Calculated properties

Q: What does r²SCAN+rVV10 give for triclinic Hg₃MgO₄ (P1̄)?
A: The density is 9.86 g/cm³, the energy above competing phases is 23 meV/atom and the cohesive energy is 3.00 eV/atom.

Task: estimate the r²SCAN+rVV10 result for trigonal In₃ScSe₆ (P3m1).
Answer: density 5.30 g/cm³, energy above competing phases 13 meV/atom and cohesive energy 3.82 eV/atom

Task: estimate the DFT (r2SCAN) result for monoclinic TcTiPb₂O₆ (C2/m).
Answer: density 8.78 g/cm³, energy above competing phases 17 meV/atom and cohesive energy 5.37 eV/atom

Task: estimate the r²SCAN+rVV10 result for triclinic VBSeS₃ (P1̄).
Answer: density 3.31 g/cm³, energy above competing phases 54 meV/atom and cohesive energy 4.53 eV/atom